* Zr3Ga3Al2 (Pmmm), +1.5% biaxial strain in the (100) plane: DFT-HSE06 electronic density of states near the Fermi level (within about 0.2 eV) 0.391 states/eV per atom, elastic strain energy 3.473 meV/atom, mean in-plane stress σ_∥ (positive = tensile) 2.068 GPa
* FeCoPt (P63/mmc): MACE-MPA-0 (machine-learned potential) G_H 99.62 GPa, VRH Young's modulus 257.9 GPa, elastic stiffness coefficient c11 344.4 GPa, elastic stiffness coefficient c12 135.5 GPa, elastic stiffness coefficient c13 114.6 GPa, elastic stiffness coefficient c33 471.6 GPa
* K2MgI4 (Cmmm): optB88-vdW (remark: doubtful: it includes the strain energy of another functional's geometry) formation energy -1.6 eV/atom
* Cu4MgHgSn2Se4Te4 (Amm2): DFT-r2SCAN average volume per atom 27 Å^3/atom
* Ni8Zn (I4/mmm), +1% uniaxial strain along [110]: SOGGA magnetization M 0.4 Bohr magnetons per atom
* AlTeS (P21/c), +3% shear strain between [010] and [001]: DFT-HSE06 (remark: doubtful) electronic density of states near the Fermi level (within about 0.4 eV) 0.172 states/eV per atom
* BeCd4Te5 (I-4): DFT-HSE06 calculated VBM–CBM gap 2.0 eV
* LiLa2NbO6 (P21/c): B1WC calculated min. direct gap 5.058 eV
* Ti8C2N3 (C2/m), -0.75% biaxial strain in the (001) plane: GFN1-xTB (tight binding) average volume per atom 11 Å^3/atom
* Y2GeC (P63/mmc): HISS (remark: without LO-TO splitting) maximum zone-center phonon frequency (no LO-TO splitting) 533 1/cm
* Mg3MnO4 (Cmmm): DFT-PBEsol (remark: not the ground state) lowest zone-center optical phonon frequency (negative if imaginary) 155.2 1/cm
* Zn2Ni12CuAg (Cmmm): DFT-PBEsol electronic density of states near the Fermi level (within about 0.4 eV) 1.339 states/eV per atom, degree of spin polarisation around E_F -42.99 %, maximum atom-resolved spin moment 0.476 μB
* Nb11W (Immm), at 10 GPa: DFT-PBEsol average volume per atom 17 Å^3/atom
* NbMoRuCo (F-43m), +1.2% uniaxial strain along [111]: DFT-PBEsol average volume per atom 14 Å^3/atom
* ordered GaAs0.5Sb0.5 (R3m): DFT-r2SCAN cell parameter a 4.178 Å, cell parameter along the c axis 40.93 Å, ρ 5.412 g/cc, mean nearest-neighbour (NN) spacing 2.519 Å
* BaY2Se3 (P-3m1), P-3m1 order: SevenNet-0 (machine-learned potential) formation energy -1.9 eV/atom
* Rb2AgHoF6 (P4/mmm): DFT-PBEsol electronic density of states near the Fermi level (within about 0.4 eV) 0.499 states/eV per atom, degree of spin polarisation around E_F -90.49 %, maximum atom-resolved spin moment 3.725 μB, relative energy E_rel (reference: I4/m ordering) 32.99 meV/atom
* PbGeS2O8 (R-3m): DFT-PBEsol calculated min. direct gap 3.169 eV
* Fe5Al3 (Cmmm): DFT-r2SCAN (remark: doubtful: it relaxed to a cell whose proportions differ from the given one's by over 8%) calculated VBM–CBM gap 0.0 eV
* NaNCO (R-3): rev-vdW-DF2 average volume per atom 18 Å^3/atom
* C6H16O14 (P-1), at 2 GPa: DSH calculated min. direct gap 9.702 eV
* K7Au5Sb4O16 (P2), on the lattice of K7Ag5Sb4O16: DFT-HSE06 (remark: doubtful) hole conductivity effective mass (directional harmonic mean) 2.098 m_0
* Si2GeSn (Pmm2), +1.5% biaxial strain in the (001) plane: GFN1-xTB (tight binding) elastic strain energy 2.915 meV/atom, mean in-plane stress σ_∥ (positive = tensile) 1.264 GPa
* La3In3Se2S4 (P1): SOGGA hole conductivity effective mass (directional harmonic mean) 0.427 m_0
* NbCo2B4 (Immm), on the lattice of CrCo2B4: DFT-r2SCAN mean nearest-neighbour (NN) spacing 1.883 Å, average nearest-neighbor distance at the 12-coordinate Nb site 2.306 Å
* UFe3B2 (P6/mmm), +4.5% biaxial strain in the (0001) plane, other dimensions held: DFT-r2SCAN mean nearest-neighbour (NN) spacing 2.198 Å, shortest B nearest-neighbour distance 2.076 Å, maximum distance from B to its first-shell neighbors 2.076 Å
* CdMoF6 (R-3), -0.8% biaxial strain in the (0001) plane: PBEsol0 calculated VBM–CBM gap 2.9 eV
* C12H30I4N2 (C2/m), at 6 GPa: PBEsol+D3(BJ) electron band mass 1.16 m_0
* FeGa2Al6 (P-62m), spins parallel: DFT-PBEsol magnetization M 0.0 Bohr magnetons per atom
* Zn3SiS2F6 (P-3m1): DFT (LDA) calculated min. direct gap 3.525 eV
* NbCo4Pt (F-43m), +3% biaxial strain in the (001) plane: GAM magnetization M 1.1 Bohr magnetons per atom
* K4CdZnSn2 (C2/m), C2/m order with 100% unlike pairs: PET-OMAD-S (machine-learned potential) average volume per atom 35 Å^3/atom